* SiS in Cmc2_1, 2D form, 4L: rVV10 (remark: doubtful: the cells may differ in a second way, such as a distortion that only some of them made, so their differences needn't come from the stated change) ionization potential (IP) 4.99 eV
* ordered PbSn2S1.5Se1.5 in P-3m1, (10-10)-oriented surface, t_film = 7.2 Å: HSE06 hybrid DFT ionization potential (IP) 5.12 eV
* Cu2MoSe4 in P-42m, 2D form, 1-layer: HSEsol ionization potential (IP) 5.87 eV
* Tl5BiSe4 in C2/m, (010)-oriented surface, t_film = 4.3 Å: HSE06 hybrid DFT ionization potential (IP) 4.57 eV
* CaSn2O3 in Pnma, sheet, 2 layers: HISS ionization potential (IP) 5.55 eV
* SnP2O6F2 in P-3, 2D form, 1-layer: r2SCAN meta-GGA ionization potential (IP) 9.00 eV
* TlTaF6 in R-3m, (11-20) surface, 7.8 Å film: HSE06 hybrid DFT ionization potential (IP) 9.52 eV
* Ga2O3 in Pbcn, (100)-oriented surface, t_film = 3.7 Å: vdW-DF-cx ionization potential (IP) 6.54 eV